Calculated properties

Task: estimate the r2SCAN result for Zr2PdAs3 (space group P-4m2, #115).
Answer: density 7.527 g/cc, mean nearest-neighbour distance 2.716 Å, a-axis lattice constant 3.724 Å, unit-cell edge length c 8.170 Å and d_avg (As site to first-shell neighbours) 2.777 Å

Task: estimate the HSE06 result for Y2ScGaN4 (space group Pmmm).
Answer: density 5.697 g/cc, mean nearest-neighbour distance 2.321 Å, a-axis lattice constant 3.313 Å, unit cell dimension b 4.660 Å, unit-cell edge length c 6.579 Å and average distance from the Ga site to its 6 nearest neighbors 2.326 Å

Q: What does r2SCAN give for TiNi3 (space group Fmmm)?
A: The density is 8.117 g/cc, the mean nearest-neighbour distance is 2.516 Å and the mean bond length at the Ni site for 12-fold coordination is 2.530 Å.

Task: estimate the r2SCAN result for Ag2HgSiSe4 (space group I-42m, #121).
Answer: density 6.100 g/cc, mean nearest-neighbour distance 2.433 Å, a-axis lattice constant 5.862 Å, unit-cell edge length c 12.04 Å and average distance from the Ag site to its 4 nearest neighbors 2.639 Å

Q: What does r2SCAN give for Al3BN2Sb2 (space group Cm, #8)?
A: The density is 4.720 g/cc, the mean nearest-neighbour distance is 1.930 Å, the a-axis lattice constant is 13.20 Å, the unit cell dimension b is 3.403 Å, the unit-cell edge length c is 6.324 Å and the conventional unit-cell parameter β is 115.8 deg.

Task: estimate the r2SCAN result for In5P2As3 (space group I-4m2, #119).
Answer: density 5.223 g/cc, mean nearest-neighbour distance 2.599 Å, a-axis lattice constant 4.263 Å, unit-cell edge length c 30.12 Å and average distance from the As site to its 4 nearest neighbors 2.632 Å

Task: estimate the r2SCAN result for AuPd2 (space group Immm).
Answer: density 14.34 g/cc, mean nearest-neighbour distance 2.808 Å, a-axis lattice constant 2.817 Å, unit cell dimension b 3.982 Å, unit-cell edge length c 8.462 Å and average distance from the Pd site to its 12 nearest neighbors 2.817 Å

Task: estimate the r2SCAN result for La2PtPd (space group Fm-3m, #225).
Answer: density 9.821 g/cc, mean nearest-neighbour distance 3.168 Å, a-axis lattice constant 7.317 Å and average distance from the La site to its 8 nearest neighbors 3.168 Å

Q: What does r2SCAN give for Sr2Ca2Zn2Bi3As (space group Cm, #8)?
A: The density is 6.082 g/cc, the mean nearest-neighbour distance is 2.921 Å, the a-axis lattice constant is 17.89 Å, the unit cell dimension b is 4.585 Å, the unit-cell edge length c is 7.243 Å and the conventional unit-cell parameter β is 90.36 deg.

Task: estimate the PBEsol result for beta-cristobalite SiO2 (space group I-42d, #122).
Answer: density 2.169 g/cc, mean nearest-neighbour distance 1.621 Å, a-axis lattice constant 5.002 Å, unit-cell edge length c 7.353 Å and d_min(Si–any atom) 1.621 Å
When it is measured, a = 5.07, c = 7.17 Å (β-cristobalite). When SiO2 (amorphous, fused quartz glass) is measured, the density is 2.2 g/cm³ (293 K).

Q: What does PBEsol give for FeAsO4 (space group I41md, #109)?
A: The density is 5.973 g/cc, the mean nearest-neighbour distance is 1.847 Å, the a-axis lattice constant is 6.135 Å, the unit-cell edge length c is 5.755 Å and the average distance from the Fe site to its 6 nearest neighbors is 1.877 Å.
Experiment gives FeAsO4 (monoclinic, P21/c) a density of 4.32 g/cm³ (single crystal, specific gravity).

Task: estimate the r2SCAN result for Mg2Sc6C (space group Fm-3m, #225).
Answer: density 2.781 g/cc, mean nearest-neighbour distance 2.478 Å, a-axis lattice constant 9.240 Å and average distance from the C site to its 6 nearest neighbors 2.252 Å

Q: What does HSE06 give for Cs2KMoI6 (space group Fm-3m, #225)?
A: The density is 4.100 g/cc, the mean nearest-neighbour distance is 3.175 Å, the a-axis lattice constant is 12.35 Å and the d_avg (I site to first-shell neighbours) is 2.804 Å.

Task: estimate the PBEsol result for As2SSe2 (space group Immm, #71).
Answer: density 5.269 g/cc, mean nearest-neighbour distance 2.590 Å, a-axis lattice constant 3.645 Å, unit cell dimension b 5.373 Å, unit-cell edge length c 10.94 Å and average distance from the As site to its 6 nearest neighbors 2.626 Å

Task: estimate the r2SCAN result for Nb2MoIr (space group Fm-3m).
Answer: density 12.05 g/cc, mean nearest-neighbour distance 2.768 Å, a-axis lattice constant 6.393 Å and average distance from the Ir site to its 8 nearest neighbors 2.768 Å

Task: estimate the r2SCAN result for HfCuGa (space group P-6m2).
Answer: density 10.75 g/cc, mean nearest-neighbour distance 2.544 Å, a-axis lattice constant 4.141 Å, unit-cell edge length c 6.483 Å and average distance from the Ga site to its 3 nearest neighbors 2.430 Å

Q: What does r2SCAN give for Ag3AlGa2Se6 (space group C2, #5)?
A: The density is 5.390 g/cc, the mean nearest-neighbour distance is 2.479 Å, the a-axis lattice constant is 13.88 Å, the unit cell dimension b is 5.582 Å, the unit-cell edge length c is 8.457 Å and the conventional unit-cell parameter β is 115.0 deg.

Q: What does HSE06 give for Rb2ZrClI5 (space group I4mm)?
A: The density is 3.935 g/cc, the mean nearest-neighbour distance is 3.038 Å, the a-axis lattice constant is 8.359 Å, the unit-cell edge length c is 11.26 Å and the average I nearest-neighbor distance is 2.870 Å.

Q: What does PBEsol give for TaPdS2 (space group P-6m2, #187)?
A: The density is 8.504 g/cc, the mean nearest-neighbour distance is 2.313 Å, the a-axis lattice constant is 3.203 Å, the unit-cell edge length c is 7.724 Å and the average distance from the Ta site to its 6 nearest neighbors is 2.440 Å.

Task: estimate the r2SCAN result for CaAu2Si2 (space group I4/mmm, #139).
Answer: density 8.636 g/cc, mean nearest-neighbour distance 2.601 Å, a-axis lattice constant 4.331 Å, unit-cell edge length c 10.05 Å and average distance from the Au site to its 4 nearest neighbors 2.555 Å
Measurements on CaAu2Si2 (I4/mmm) find a = 4.32, c = 10.02 Å (ThCr2Si2 type, single crystal, X-ray diffraction).

Task: estimate the r2SCAN result for PoGa2S4 (space group I4/m, #87).
Answer: density 4.545 g/cc, mean nearest-neighbour distance 2.365 Å, a-axis lattice constant 7.523 Å, unit-cell edge length c 6.155 Å and average distance from the S site to its 2 nearest neighbors 2.298 Å

Task: estimate the rVV10 result for In2TeSe (space group P1).
Answer: density 5.847 g/cc, mean nearest-neighbour distance 2.806 Å, mean bond length at the Se site for 3-fold coordination 2.774 Å and mean bond length at the Te site for 3-fold coordination 2.926 Å

Task: estimate the PBEsol result for WPt2Al (space group P4/mmm, #123).
Answer: density 17.03 g/cc, mean nearest-neighbour distance 2.701 Å, a-axis lattice constant 2.757 Å, unit-cell edge length c 7.714 Å and average distance from the Pt site to its 12 nearest neighbors 2.747 Å

Task: estimate the rVV10 result for HgSnGaF6 (space group P3, #143).
Answer: density 6.287 g/cc, mean nearest-neighbour distance 2.068 Å, a-axis lattice constant 5.740 Å, unit-cell edge length c 4.657 Å and average distance from the Hg site to its 6 nearest neighbors 2.675 Å